rev-vdW-DF2 gives the reaction Rh(EtCp)(cod)* → Rh(cod)* + (EtCp)* on Rh(211) precovered with 7.9 O per nm² (1.78 nm² cell, cod: 1,5-cyclooctadiene) a Rh-C separation at the saddle point for the dissociating bond of 2.25 Å, a TS imaginary mode frequency with a frozen slab (absolute value) of 56 cm^-1, a net QTAIM charge on the adsorbate in the transition state of 0.65 e and a ΔZPE‡ (forward) of -0.07 eV.